When the etch step (*Ge)2GeBr2 + HCl(g) → (*Ge)GeBr2Cl + *GeH (HCl breaking the Ge-Ge back bond; once the site has reacted with 1 Br2) on Ge(111):Br with one Br per top Ge (1.25 nm² slab cell) is calculated with RPBE//r2SCAN+rVV10 (remark: not checked against measurements; an adsorbed atom starts beneath the surface; includes the strain of a crowded layer; other bonds change too; the path was followed in a higher electronic state), the ΔE$_{rxn}$ (separated reactants → product) is -2.24 eV. When the (Al$_\text{Si}$ + H$_\text{i}$) complex in alpha-quartz SiO$_{2}$ in P3$_{2}$21, #154 (net spin moment: 1 μB for charge +1, 0 μB for charge 0) is calculated with r2SCAN (remark: one charge would lose its carrier to a band; depends on the cell's size; from an extrapolated curve; such values missed their lab check), the lattice relaxation energy in charge state +1, starting from the relaxed structure of charge state 0 is 0.43 eV and the Huang-Rhys parameter for charge state +1, from the relaxed geometry of charge state 0 is 7.0. When an O atom (bonded to 2 In and 1 Ga; 2.99 Å from the defect) at an O vacancy (charge 0; the missing O was bonded to 3 Ga; nearest metals Ga at 1.4 Å, Ga at 1.9 Å, Ga at 2.3 Å, In at 3.4 Å and Ga at 3.7 Å) in amorphous In-Ga-O with In:Ga = 1:1 is calculated with LAK on r2SCAN geometries (remark: such values missed their lab check; a learned potential made the glass), the nuclear quadrupole coupling constant C_Q of ¹⁷O is 4.29 MHz. We ran HSE06 on Ga on Al's site next to La on Al's site in α-Al2O3 in R-3c (charge +1, spin 1/2, about C1 symmetry, nucleus: Al with 6 O at 1.83 to 1.95 Å, 1.92 Å from the atom with the most spin) (remark: the isotropic part lacks core polarization) and found that its ²⁷Al isotropic hyperfine coupling constant is -13.0 MHz and its axial part b of the aluminum-27 hyperfine interaction (A∥ = A$_{iso}$ + 2b) is 2.08 MHz. When Na$_\text{C}$ in cubic diamond (C) (net spin moment: 2 μB for charge -1, 1 μB for charge -2) is calculated with r2SCAN (remark: the spin is unsure; such energies were too low in their lab check), the vertical emission energy for radiative capture of an electron by the defect in charge state -1 is 0.73 eV, the vertical photoionization energy for electron emission from charge state -2 is 0.82 eV, the vertical emission energy for radiative hole capture at charge state -2 is 3.53 eV and the vertical optical ionization energy, hole to the valence band, initial charge state -1 is 3.62 eV. When the (In$_\text{Hf}$ + Cu$_\text{i}$) complex in m-HfO$_{2}$ (charge +2, atom: In with 7 O at 2.11 to 2.34 Å and 1 Cu at 2.56 Å, part of the defect) is calculated with r2SCAN ΔSCF (remark: such values missed their lab check, which had only other elements), the In 3d core-level binding energy shift relative to substitutional In on the Hf site in charge state -1 is 0.91 eV, the initial-state component of the In 3d XPS chemical shift, referenced to indium substituting for hafnium in the -1 charge state is 0.99 eV and the final-state relaxation contribution to the In 3d BE shift (reference: In on the Hf sublattice at charge -1) is -0.08 eV. We ran HISS on Fe$_\text{B}$ in zinc-blende BN (net spin moment: 5 μB for charge 0, 4 μB for charge -1) (remark: this method missed its lab check) and found that its E(0/−) - E$_{VBM}$ is 3.45 eV and its E$_{CBM}$ - E(0/−) is 3.20 eV. We ran ωB97X-D3(BJ) on gaseous Co(vtms)(CO)(NO)⁻ (doublet, anion of: carbonyl(nitrosyl)(vinyltrimethylsilane)cobalt) and found that its stockholder (Hirshfeld) charge on Co is -0.01 e, its Hirshfeld charge on the vinyltrimethylsilane ligand is -0.38 e, its q$_{Hirshfeld}$(CO) is -0.23 e, its net Hirshfeld charge of the nitrosyl ligand is -0.38 e, its Hirshfeld N$_{α}$ − N$_{β}$ for the Co atom is -0.99 and its Hirshfeld spin population on the vinyltrimethylsilane ligand is 0.37.